DFT results

According to PBEsol+DMFT, a neutral vacant iron site in langasite Ba₃Fe₃Si₂TaO₁₄ (cell size N_atoms = 46) (remark: not the ground state) has a maximum dynamically screened moment of a d shell in the paramagnetic state of 4.700 Bohr magnetons and a largest unscreened (instantaneous) d-shell local moment of 4.728 Bohr magnetons.
At the HISS level, a (100)-oriented Ga2 Hf1 Ti2 surface in P4/mbm, no. 127 (10.8-Å-thick slab) (remark: doubtful: it includes the strain energy of another functional's geometry) shows a surface energy of 2.27 J/m2.
According to mBEEF, a two-dimensional structure of At2 Pb1 in P6₃mc, no. 186 (2-layer stack) has an effective mass of electrons of 0.21 m_0.
According to DFT (r2SCAN), a (100)-oriented As1 N1 Sr2 Zn1 surface in P2₁/m, no. 11 (6.5-Å-thick slab) has a conduction band minimum below the vacuum level of 1.60 eV.